{"formula": "CoNi3Si8", "sg": "#47", "case": "substitutional Sn on the Si site (next to 1 Co and 3 Ni), 1/16 substitution", "xc": "PBE", "lattice constant a [Å]": 3.873, "lattice constant b [Å]": 5.474, "lattice constant c [Å]": 7.738, "mean distance from the doped site to its 4 nearest neighbours [Å]": 2.489, "change in volume per atom [%]": 3.742}
{"formula": "HfSnO4", "sg": "#11", "xc": "PBEsol", "lattice constant a [Å]": 5.440, "lattice constant b [Å]": 3.454, "lattice constant c [Å]": 7.529, "density [g/cm³]": 8.637, "mean distance to the nearest neighbour [Å]": 2.040, "β of the conventional cell [°]": 101.0}
{"formula": "4H-ZnS", "measured": "a = 3.81, c = 12.46 Å (4H); ZnS (wurtzite 2H, P63mc): density = 4.09 g/cm³ (X-ray density)", "xc": "PBE", "lattice constant a [Å]": 3.848, "lattice constant c [Å]": 12.60, "density [g/cm³]": 4.006, "mean distance to the nearest neighbour [Å]": 2.358, "shortest distance between two atoms [Å]": 2.357}
{"formula": "ScNbSi2", "sg": "Pmn21", "xc": "PBE", "lattice constant a [Å]": 3.686, "lattice constant b [Å]": 6.951, "lattice constant c [Å]": 5.172, "density [g/cm³]": 4.862, "mean distance to the nearest neighbour [Å]": 2.540, "shortest distance between two atoms [Å]": 2.424}
{"formula": "Ru5Rh", "sg": "#12", "xc": "PBEsol", "lattice constant a [Å]": 13.85, "lattice constant b [Å]": 2.664, "lattice constant c [Å]": 4.617, "density [g/cm³]": 12.57, "mean distance to the nearest neighbour [Å]": 2.638, "β of the conventional cell [°]": 109.5}
{"formula": "ordered NbAs1.5P0.5", "case": "(010)-oriented film, thickness t ≈ 8 Å (ordered-cell indices)", "xc": "PBEsol", "lattice constant a [Å]": 7.723, "lattice constant b [Å]": 8.691, "mean distance to the nearest neighbour [Å]": 2.523, "height between the outermost atoms [Å]": 6.824}
{"formula": "Zn3STe2", "sg": "P3m1", "case": "Bi substituting for Te (site 2 of 2), 12.5% Bi", "xc": "PBEsol", "lattice constant a [Å]": 4.107, "lattice constant c [Å]": 10.22, "mean distance from the doped site to its 4 nearest neighbours [Å]": 2.626, "change in volume per atom [%]": 0.327}
{"formula": "ordered SnS0.5Se0.5", "sg": "#31", "xc": "PBEsol", "lattice constant a [Å]": 4.067, "lattice constant b [Å]": 11.29, "lattice constant c [Å]": 4.323, "density [g/cm³]": 5.830, "mean distance to the nearest neighbour [Å]": 2.692, "shortest distance between two atoms [Å]": 2.616}